We ran GGA-PBEsol on triclinic CsRbHOCl (P1, no. 1) (remark: without LO-TO splitting) and found that its highest zone-center phonon is 3645 cm-1.
We ran r²SCAN on rhombohedral Sn4CdSeTe4 (R3m, no. 160) (on the lattice of Sn4GeSeTe4) (remark: without LO-TO splitting) and found that its highest zone-center phonon is 145 cm-1.
We ran DFT-LDA on orthorhombic tin arsenide (SnAs3) (Pmm2, no. 25) (remark: without LO-TO splitting) and found that its highest zone-center phonon is 196 cm-1.
When tetragonal Mg-Hf-Pt compound Mg2HfPt3 (P4/mmm, no. 123) is calculated with HSE (remark: without LO-TO splitting), the highest zone-center phonon is 360 cm-1.
We ran r²SCAN on rhombohedral ordered CdS0.25Se0.25Te0.5 (R3m, no. 160) (+1% biaxial strain in the (0001) plane) (remark: without LO-TO splitting) and found that its highest zone-center phonon is 266 cm-1.
We ran PET-OMat-S (machine-learned potential) on orthorhombic yttrium silver telluride (YAgTe2) (P212121, no. 19) (remark: without LO-TO splitting) and found that its highest zone-center phonon is 177 cm-1.
We ran GGA-PBEsol on monoclinic gold tin bismuth antimonide (Au3Sn6BiSb2) (C2/m, no. 12) (-0.75% uniaxial strain along [001]) (remark: without LO-TO splitting) and found that its highest zone-center phonon is 132 cm-1.
We ran HSE on cubic titanium trialuminide (Pm-3m, no. 221) (at 12 GPa) (remark: without LO-TO splitting) and found that its highest zone-center phonon is 410 cm-1.
We ran MACE-MPA-0 (machine-learned potential) on IrGa (P63/mmc) (remark: without LO-TO splitting) and found that its highest zone-center phonon is 271 cm-1.
We ran PET-OMAD-S (machine-learned potential) on monoclinic Sn7Se2Te5 (C2/m, no. 12) (+4.5% shear strain between [100] and [010]) (remark: without LO-TO splitting) and found that its highest zone-center phonon is 132 cm-1.
We ran GGA-PBEsol on tetragonal lutetium zirconium titanium phosphide (LuZrTi2P2) (I4mm, no. 107) (+1.5% biaxial strain in the (001) plane) (remark: without LO-TO splitting) and found that its highest zone-center phonon is 340 cm-1.
When trigonal ordered Sn0.25Ge0.125Si0.625 (P3m1, no. 156) is calculated with HSE (remark: without LO-TO splitting), the highest zone-center phonon is 470 cm-1.
We ran HSE on trigonal HfNbSi2C4 (P3m1, no. 156) (remark: without LO-TO splitting) and found that its highest zone-center phonon is 826 cm-1.
When monoclinic lutetium titanium oxide (Lu2TiO5) (C2/c, no. 15) is calculated with SevenNet-l3i5 (machine-learned potential) (remark: without LO-TO splitting), the highest zone-center phonon is 685 cm-1.
When MgCdZn3S5 (R3m) (+2% biaxial strain in the (0001) plane) is calculated with r²SCAN (remark: without LO-TO splitting), the highest zone-center phonon is 387 cm-1.
When antifluorite rubidium oxide (Fm-3m, no. 225) is calculated with r²SCAN (remark: without LO-TO splitting), the highest zone-center phonon is 179 cm-1.
When orthorhombic Hf-Al compound HfAl2 (Cmmm, no. 65) is calculated with SevenNet-l3i5 (machine-learned potential) (remark: without LO-TO splitting), the highest zone-center phonon is 334 cm-1.
When triclinic PdS2Cl6 (P-1, no. 2) (at 4 GPa) is calculated with r²SCAN+D3(BJ) (remark: without LO-TO splitting), the highest zone-center phonon is 510 cm-1.
We ran PET-MAD-S 1.6 (machine-learned potential) on GaNbO4 (C2/m) (+3% biaxial strain in the (010) plane) (remark: without LO-TO splitting) and found that its highest zone-center phonon is 849 cm-1.
We ran HSE on cubic La-Ag compound LaAg5 (F-43m, no. 216) (remark: without LO-TO splitting) and found that its highest zone-center phonon is 217 cm-1.
We ran GGA-PBEsol on cubic ordered Cd0.75Zn0.25O (P-43m, no. 215) (remark: without LO-TO splitting) and found that its highest zone-center phonon is 492 cm-1.
We ran PET-OMat-S (machine-learned potential) on rhombohedral Al5P3Bi2 (R3m, no. 160) (remark: without LO-TO splitting) and found that its highest zone-center phonon is 419 cm-1.
When rhombohedral hafnium tin sulfide (HfSnS2) (R-3m, no. 166) is calculated with HISS (remark: without LO-TO splitting), the highest zone-center phonon is 359 cm-1.
When orthorhombic silver hafnium selenide (Ag2HfSe3) (Imm2, no. 44) is calculated with MACE-MPA-0 (machine-learned potential) (remark: without LO-TO splitting), the highest zone-center phonon is 237 cm-1.